First-principles data

Q: What does r2SCAN meta-GGA give for La2RuPd (Amm2)?
A: The λ at the reflectance dip is 400 nm and the reflectivity at the dip wavelength is 46 %.

Q: What does r2SCAN+rVV10 give for YSnSe (P4/nmm, No. 129) (remark: metallic, and in good metals electrons carry most of the heat)?
A: The K/G is 1.80, the compressional wave velocity is 4.49 km/s, the shear wave velocity is 2.54 km/s, the average elastic wave velocity v_m is 2.82 km/s, the Debye temperature is 287 K and the minimum lattice contribution to the thermal conductivity is 0.62 W/(m K).

Q: What does r2SCAN+rVV10 give for Cs2ThCl6 (P-3m1)?
A: The shear elastic modulus is 9.2 GPa, the modulus of elasticity in tension is 23.4 GPa, the Poisson's coefficient ν is 0.28, the ρ is 4.01 g cm⁻³, the bulk modulus (K) is 17.6 GPa and the universal anisotropy index A^U is 0.00.

Q: What does r2SCAN meta-GGA give for Sr2Pt4GaAl3 (P-4m2, No. 115)?
A: The worst-axis ρ_0λ is 31.4 ×10⁻¹⁶ Ω m².

Q: What does r2SCAN+U give for K2PuBr5 (Pnma, No. 62)?
A: The plutonium site moment is 4.83 Bohr magnetons.

Task: estimate the r2SCAN+rVV10 result for C28H28P6 (P-1, No. 2).
Answer: electron effective mass m* 2.10 m_e

Task: estimate the r2SCAN meta-GGA result for BaMg9In3 (C2/m).
Answer: ε_2 at 3 eV excluding the intraband (Drude) term 6.9 and ε_2 at 5 eV excluding the intraband (Drude) term 1.7

Q: What does r2SCAN meta-GGA give for ZrNb2Al (P4/mmm, No. 123)?
A: The N_4d(E_F) of Zr in states/(eV·Zr atom) is 1.05, the N_4d(E_F) of Nb in states/(eV·Nb atom) is 1.10 and the N_3p(E_F) of Al in states/(eV·Al atom) is 0.37.

Task: estimate the r2SCAN meta-GGA result for Ir-193 Mossbauer data on Zr4CoIr (I422, No. 97).
Answer: Ir IS vs. Ir metal 2.77 mm/s

Task: estimate the r2SCAN+rVV10 result for CsRb2Ag2Cl7 (I4/mmm, No. 139).
Answer: principal component of the electric field gradient at the cesium site 0.42 ×10²¹ V/m², η_Q(Cs) 0.00, abs(C_Q) for Cs 0.035 MHz, maximum cesium nuclear quadrupole resonance (NQR) frequency 0.008 MHz, principal component of the electric field gradient at the rubidium site -1.16 ×10²¹ V/m² and η_Q(Rb) 0.00

Task: estimate the r2SCAN meta-GGA result for LaRh2Ge2 (P4/nmm).
Answer: N_5d(E_F) of La in states/(eV·La atom) 0.72, N_4f(E_F) of La in states/(eV·La atom) 0.086, N_4d(E_F) of Rh in states/(eV·Rh atom) 0.49, N_4s(E_F) of Ge in states/(eV·Ge atom) 0.047 and N_4p(E_F) of Ge in states/(eV·Ge atom) 0.41

Q: What does r2SCAN+U give for BiMg2FeO6 (R3, No. 146)?
A: The ⟨μ_spin(Fe)⟩ including induced moments is 5 Bohr magnetons.

Task: estimate the r2SCAN+rVV10 result for AgSn3Se6 (R3, No. 146).
Answer: Ag–Se nearest-neighbor distance 2.54 Å and Sn–Se nearest-neighbor distance 2.70 Å

Q: What does r2SCAN meta-GGA give for Ag2AlGeS4 (I-4, No. 82)?
A: The principal component of the electric field gradient at the aluminum site is 0.127 ×10²¹ V/m², the η_Q(Al) is 0.21, the abs(C_Q) for Al is 0.450 MHz, the maximum aluminum nuclear quadrupole resonance (NQR) frequency is 0.134 MHz, the principal component of the electric field gradient at the germanium site is -0.88 ×10²¹ V/m² and the η_Q(Ge) is 0.00.

Q: What does r2SCAN meta-GGA give for Rh3Al (I4/mmm, No. 139)?
A: The principal component of the electric field gradient at the aluminum site is -0.25 ×10²¹ V/m², the η_Q(Al) is 0.00, the abs(C_Q) for Al is 0.892 MHz and the maximum aluminum nuclear quadrupole resonance (NQR) frequency is 0.268 MHz.

Task: estimate the r2SCAN+U result for Mn3NpO6F2 (C2/m, No. 12).
Answer: electron effective mass for density of states calculations 3.2 m_e, CB effective density of states at 300 K 1.4e+20 cm^-3, energy distance to the next-lowest conduction band with the same spin orientation 0.20 eV, absolute energy difference between the majority- and minority-spin conduction band edges 0.50 eV, hole effective mass 2.9 m_e and effective hole mass for density of states calculations 3.3 m_e

Task: estimate the r2SCAN meta-GGA result for Ca4Mg3 (P6/mmm, No. 191).
Answer: nearest-neighbour spacing d(Mg–Mg) 3.18 Å and nearest-neighbour spacing d(Ca–Ca) 3.30 Å

Task: estimate the r2SCAN meta-GGA result for Dy2Ni3Si5 (Ibam) (remark: metallic, and in good metals electrons carry most of the heat).
Answer: K/G 1.71, compressional wave velocity 6.01 km/s, shear wave velocity 3.44 km/s, average elastic wave velocity v_m 3.82 km/s, Debye temperature 464 K and minimum lattice contribution to the thermal conductivity 1.2 W/(m K)

Q: What does r2SCAN meta-GGA give for Ca3GaAlSi2 (Imm2)?
A: The C_abs/V of a small sphere in water (400–700 nm) is 12 μm²/μm³ and the C_abs/V of a small sphere in water (700–1350 nm) is 5.4 μm²/μm³.

Task: estimate the r2SCAN+rVV10 result for Li4BeBr6 (Cc).
Answer: E_f -1.6 eV per atom

Task: estimate the r2SCAN+rVV10 result for FrCaI3 (P6_3/mmc, No. 194).
Answer: formation energy relative to the convex hull 9 meV atom⁻¹, ρ 4.72 g cm⁻³ and DFT+SOC formation energy -1.806 eV per atom

Q: What does r2SCAN meta-GGA give for MnCo2NiGa4 (R-3m, No. 166)?
A: The abs(C_Q) for Co is 6.52 MHz, the maximum cobalt nuclear quadrupole resonance (NQR) frequency is 1.40 MHz, the principal component of the electric field gradient at the nickel site is 0.45 ×10²¹ V/m², the η_Q(Ni) is 0.00, the abs(C_Q) for Ni is 1.77 MHz and the maximum nickel nuclear quadrupole resonance (NQR) frequency is 0.887 MHz.

Q: What does r2SCAN meta-GGA give for Y3Al3Sn2 (Cmcm, No. 63)?
A: The electronic density of states at the Fermi level N(E_F) is 0.49 per eV per atom.

Q: What does r2SCAN+U give for Cu3Mn3O8 (P43212)?
A: The ⟨q_Bader⟩(Cu) is 1.00 e, the ⟨q_Bader⟩(Mn) is 1.96 e and the ⟨q_Bader⟩(O) is -1.11 e.

Task: estimate the r2SCAN meta-GGA result for Zr4GeAs (P4/mcc, No. 124).
Answer: spectral reflectance R(λ) at 450 nm 49 %, spectral reflectance R(λ) at 550 nm 51 %, spectral reflectance R(λ) at 633 nm 54 % and spectral reflectance R(λ) at 650 nm 55 %

Task: estimate the r2SCAN+rVV10 result for WMo2Te2Se4 (P3m1).
Answer: principal component of the electric field gradient at the tungsten site -12.2 ×10²¹ V/m² and η_Q(W) 0.00

Task: estimate the r2SCAN+rVV10 result for C2H2CdIN3S (Pbcn, No. 60).
Answer: ⟨q_Bader⟩(Cd) 1.06 e, ⟨q_Bader⟩(C) 0.96 e, ⟨q_Bader⟩(N) -0.99 e, ⟨q_Bader⟩(H) 0.34 e, ⟨q_Bader⟩(S) -0.17 e and ⟨q_Bader⟩(I) -0.52 e

Q: What does r2SCAN meta-GGA give for Ba2Ir3 (Cmce, No. 64)?
A: The V/N is 25 Å3/atom.

Q: What does r2SCAN meta-GGA give for MnPt5Zn2 (I4/mmm, No. 139)?
A: The V/N is 15 Å3/atom.

Q: What does r2SCAN meta-GGA give for Ni5Zn (Cmmm)?
A: The nearest-neighbour spacing d(Ni–Ni) is 2.44 Å and the Ni–Zn nearest-neighbor distance is 2.49 Å.

Q: What does r2SCAN meta-GGA give for La2Ir4AlSi3 (P-4m2, No. 115)?
A: The abs(C_Q) for Al is 2.89 MHz and the maximum aluminum nuclear quadrupole resonance (NQR) frequency is 0.867 MHz.

Task: estimate the r2SCAN+U result for Na2CaNpF8 (I-4m2, No. 119).
Answer: mean Bader atomic volume of sodium 8.1 Å³, mean Bader atomic volume of calcium 11.4 Å³, mean Bader atomic volume of neptunium 15.5 Å³ and mean Bader atomic volume of fluorine 14.7 Å³